Calculated properties

We ran transition-state theory on optB88-vdW//r2SCAN+rVV10 on the reaction O-H* + MoO2Cl2 → O-MoO2Cl* + HCl at a full inhibitor layer of pinacolborane (bound by HBpin + H* → BC6H12O2* + H2; 2.8 per nm²), less one molecule per cell, on amorphous SiO2 with 4.1 OH per nm² (1.45 nm² cell, gas at 10 Pa) (remark: not checked against measurements; one patch of a glass that a learned potential made; the slab has a lower form; with estimated vibrations) and found that its Arrhenius activation energy of the reaction from the adsorbed state at 400 °C is 0.59 eV, its log10 of the surface reaction rate constant relative to the adsorbed state, k in s⁻¹, T = 400 °C is 7.3, its log10 k_r (reverse reaction, k_r in s⁻¹) at 400 °C is 10.5, its k_B T² d ln k_des/dT for the gaseous product at 400 °C is 0.44 eV, its base-10 logarithm of the product desorption rate constant in s⁻¹ at 400 °C is 12.4 and its log10 of the probability of reaction per gas-surface collision at 400 °C is -4.4.
When gaseous WF5(OSiMe3) (name: pentafluoro(trimethylsiloxo)tungsten) is calculated with ωB97X-D3(BJ), the center-to-ligand W-F separation is 1.852 Å, the r(W-O) is 1.804 Å, the minimum F-W-F angle is 87 degrees, the maximum F–W–F valence angle is 176 degrees, the smallest F–W–O bond angle is 92 degrees and the largest angle subtended at W by F and O is 179 degrees.
We ran PBE0-D3(BJ)/SMD//B3LYP-D4 on the aqueous cleavage of the Si-H bond of SiH(SiH3)2-H (a cluster model of silicon) by HF with HCl (3 further explicit waters, etchant at 1 mol/L, its parts already together, direct path with no adduct) (remark: this method missed its lab check) and found that its activation free energy at 25 °C (largest rise from the reactants or any earlier minimum) is 93.5 kJ/mol and its log10 k (Eyring, per bond, k in s⁻¹, 25 °C, 1 M preassociated etchant) is -3.6.
When a-In-Zn-O (In:Zn = 5:1) containing an H_i defect (sample #1, 174 atoms) is calculated with r2SCAN (remark: a learned potential made the glass; the activation energy is too high, to judge by measurements), the long-range migration barrier from the lowest-energy site, charge state +1 is 1.16 eV.